{"formula": "TiCl4(ads) on C54-TiSi2(111) (Si-term., 10.3 Cl/nm² preadsorbed)", "case": "1.36 nm² of surface per periodic cell", "xc": "rev-vdW-DF2", "remark": "the surface itself rearranges; the layer rearranges into a lower form than its reference; it may split as it lands; may include a further rebuilding of the surface", "Ti–Cl bond distance in the adsorbate [Å]": 2.18}